compound  symmetry  case  theory  remark  hole effective mass (harmonic mean over directions) [m0]
cubic BaSnO3  Pm-3m  -1.5% uniaxial strain along [001]  PBE+SOC  doubtful  0.975
YSc2AlN4  P4mm, no. 99  -  PBE  -  0.545